DFT results

amorphous InGaZnO4 quenched at 270 K/ps, O atom (bonded to 2 Ga and 1 Zn at 1.83 to 1.92 Å), defect-free, quenched sample 8 / HSE06 on r²SCAN geometries (remark: such values missed their lab check; a learned potential made the glass) / ¹⁷O QCC (C_Q) 4.77 MHz
aqueous oxidation of the Si-Si bond of Si(SiH3)(OH)2-SiH3 (a cluster model of silicon) by peracetic acid with HF, 3 further explicit waters, etchant at 1 mol/L, its parts already together, multistep oxidation / ωB97M-V/C-PCM//B3LYP-D4 (remark: this method missed its lab check) / ΔG of the reactant complex vs. separated reactants (25 °C) 12.3 kJ mol⁻¹ / ΔG_TS1 referenced to the separate reactants (Si–O bond making and H transfer, T = 25 °C) 70.4 kJ mol⁻¹ / Gibbs free energy change for forming the intermediate adduct from the separated reactants at 25 °C 67.1 kJ mol⁻¹ / G_rel of TS2 (Si–O formation, Si–Si and O–O scission, 3 × H transfer, 25 °C, zero at isolated reactants) 83.3 kJ mol⁻¹ / product-complex free energy at 25 °C, referenced to the free reactants -541.3 kJ mol⁻¹
SiO2-on-silicon system with (001) substrate orientation, added Cl atom (bonded to 1 Si at 2.06 Å; 0.8 Å into the amorphous SiO2 from the interface) at a Si dangling bond (backed by three Si, a model of the Pb1 centre) with added Cl (charge 0; at the interface) in a stack / HSE06 (remark: one small model of the interface) / IAO atomic charge of chlorine in the electronic ground state -0.27 e
GaAs (gallium monoarsenide), arsenic–gallium divacancy, charge +1, spin 1/2, about Cs symmetry, nucleus: Ga with 4 As at 2.44 to 2.50 Å, 5.91 Å from the atom with the most spin, mean of 2 alike / PBEsol on HSE06 geometries (remark: sensitive to the k-mesh; the isotropic part lacks core polarization) / Fermi contact term for ⁶⁹Ga 43.2 MHz / ⁶⁹Ga anisotropic hyperfine parameter b (A∥ = a + 2b) 6.54 MHz